Crystal	Case	Theory	Remark	¹¹⁵In nuclear quadrupole coupling constant (C_Q) [MHz]	Quadrupole asymmetry parameter η
a-InGaZnO4 (cooling rate 270 K/ps)	In atom (bonded to 5 O at 2.07 to 2.23 Å), quenched sample no. 4, free of defects	r2SCAN meta-GGA	such values missed their lab check, which had only other elements; a learned potential made the glass; the sign means little, as η is near 1	-116	0.92